First-principles data

formula	system	method	remark	energy of the singlet relative to the triplet [kJ/mol]
gaseous ReCl4I	-	PW6B95-D3(BJ)//ωB97X-D3(BJ)	the singlet is spin-contaminated, so the true gap may be twice this; strong spin-orbit coupling is left out	27.6
gaseous Mo(OOH)Cl3	-	r²SCAN-D4//ωB97X-D3(BJ)	the singlet is spin-contaminated, so the true gap may be twice this	39.0
gaseous Ru(CH3)2Cl2	-	r²SCAN-D4//ωB97X-D3(BJ)	-	21.0
gaseous Re(C2H5)Cl4	-	PW6B95-D3(BJ)//ωB97X-V	the singlet is spin-contaminated, so the true gap may be twice this; strong spin-orbit coupling is left out	28.2
gaseous Ni(acac)(CH3)	acac: acetylacetonate	ωB97M-V//ωB97X-D3(BJ)	the singlet is spin-contaminated, so the true gap may be twice this	30.2
gaseous Mo(CH3CH(CH3)O)I3	-	r²SCAN-D4//ωB97X-D3(BJ)	the singlet is spin-contaminated, so the true gap may be twice this	37.1
gaseous Mo(CH3)Br3	-	PBE0-D3(BJ)//ωB97X-D3(BJ)	the singlet is spin-contaminated, so the true gap may be twice this	37.7